Calculated properties

Within r²SCAN, an In atom (bonded to 6 O at 2.09 to 2.53 Å) in amorphous In2O3 (defect-free, quenched sample 1) (remark: such values missed their lab check, which had only other elements; a learned potential made the glass) is found to have a quadrupole coupling constant C_Q of ¹¹⁵In of -270 MHz and an asymmetry parameter η of the electric field gradient tensor of 0.60.
Si in place of one Ti atom 1.8 Å below the Si-terminated C54-TiSi2(111) surface (lattice constants ordered a < b < c, silicon displaced from the site upon relaxation) was studied in rev-vdW-DF2 (remark: the clean surface is partly reconstructed), where its z(Si) − z(top atoms of clean surface) equals -0.42 Å, its deviation of the silicon atom from the regular lattice position equals 1.57 Å, its Si–Si separation to the closest silicon atom equals 2.41 Å, its minimum Si–Ti interatomic distance equals 2.64 Å, its Bader charge of the silicon atom equals -0.23 e and its maximum relaxation distance of any host atom equals 0.90 Å.
Within DFT-LDA, polar orthorhombic (Pca21) ZrO2 with Sc on 3.12% of the cation sites and V on 3.12% of the cation sites (stress-free, one quasi-random Zr30ScVO64 cell) (remark: not checked against measurements) is found to have a VRH bulk modulus of 208 GPa and a VRH shear modulus of 102 GPa.
Within PBE0-D3(BJ), gaseous Si(OMe)3(OiPr) is found to have a total dipole moment of 0.26 D, a highest occupied molecular orbital (HOMO) energy of -8.03 eV, a calculated E_gap (HOMO-LUMO) of 7.88 eV, a ZPE of 599.5 kJ/mol, a S°_298 of 532 J/(mol K) and a wavenumber of the strongest IR-active mode in the harmonic approximation of 1153 1/cm.
Within r2SCAN ΔSCF on HSE06 geometries, an O atom (bonded to 1 Al at 1.70 Å and 1 Hf at 1.90 Å with an angle of 147°; 1.5 Å from the defect's centre; 0.4 Å into the amorphous Al2O3 from the interface) at an O vacancy (charge +2; 0.5 Å into the amorphous Al2O3 from the interface) in a stack of a-HfO2 on a-Al2O3 (remark: atoms' shifts narrowly missed their lab check; one small model of the interface; includes a wider rearrangement of the stack) is found to have an O 1s binding energy shift with respect to the same atom without the defect of -0.06 eV.
The etch step (*Si)2(*SiH)SiF + HF(g) + NH3(g) → (*Si)2SiF2 + *SiH2 + NH3(g) (HF breaking the Si-Si dimer bond, with NH3 as the proton's relay) on (2×1) Si(100) with H on every dimer atom, one each (lateral cell area of 1.18 nm²) was studied in RPBE//r2SCAN+rVV10 (remark: not checked against measurements), where its total binding energy of the two co-adsorbed molecules before reaction (negative if bound) equals -0.42 eV, its ΔE_rxn (separated reactants → separated products) equals -0.97 eV, its energy change from the separated reactants to the products as adsorbed, desorption not included equals -0.85 eV and its desorption energy of the gaseous reaction product equals -0.12 eV.
Within r2SCAN ΔSCF on r2SCAN+rVV10 geometries, a surface O atom (bonded to 2 Hf, and to Si of the adsorbate; 0.1 Å above the adsorbate-free surface's top heavy atom) beside reacted SiMe3Cl (split into C3H9Si (on O) and Cl (on Hf)) on bare monoclinic HfO2(001) (coverage 0.95 per nm²) (remark: its lab check passed, but had no case like this; the surface is metastable, as it has a lower form; other products may be lower) is found to have an E_B(O 1s) (adsorbate-free surface E_vac = 0, calibrated to one experimental line) of 536.74 eV, a XPS chemical shift of O 1s from the substrate component of 0.69 eV, an initial-state component of the O 1s binding energy shift with respect to the substrate line of 0.21 eV and a relaxation contribution to the O 1s chemical shift with respect to the substrate peak of 0.48 eV.
Within ωB97X-D3(BJ), gaseous PtI4⁻ (doublet, anion of: platinum tetraiodide) is found to have a zero-point energy of 0.069 eV, a harmonic frequency of the softest vibrational mode of 27 1/cm and a highest harmonic frequency of 227 1/cm.